Q: What does G0W0@ωB97X-D3(BJ)//ωB97X-D3(BJ) give for gaseous GeCl3(NEtMe) (name: trichloro(ethylmethylamino)germane)?
A: The binding energy of occupied level 1 counted down from the HOMO, degenerate levels counted once is 9.3 eV, the binding energy of occupied level 2 counted down from the HOMO, degenerate levels counted once is 11.8 eV, the binding energy of occupied level 3 counted down from the HOMO, degenerate levels counted once is 12.0 eV, the binding energy of occupied level 4 counted down from the HOMO, degenerate levels counted once is 12.0 eV, the binding energy of occupied level 5 counted down from the HOMO, degenerate levels counted once is 12.5 eV and the binding energy of occupied level 6 counted down from the HOMO, degenerate levels counted once is 12.9 eV.

Task: estimate the rev-vdW-DF2 result for Sc_Si in the outermost plane of the mixed Mo/Si-terminated tetragonal MoSi<sub>2</sub>(110) surface.
Answer: h_Sc above the clean-surface top atomic plane 0.66 Å, Sc off-centering distance 0.66 Å, nearest-neighbor Sc–Si distance 2.66 Å, nearest-neighbor Sc–Mo distance 2.79 Å, Bader charge on Sc 1.30 e and max. host atom displacement 0.10 Å